1. BiScO3 (R3c): hybrid DFT (HSE06) calculated least direct gap 4.36 eV
2. MgGa2SnAs4 (I-42m): hybrid DFT (HSE06) calculated least direct gap 1.17 eV
3. LiScGe2O6 (P2_1/c): hybrid DFT (HSE06) calculated least direct gap 5.70 eV
4. ordered BeGeSb1.5P0.5 (C2): hybrid DFT (HSE06) calculated least direct gap 0.97 eV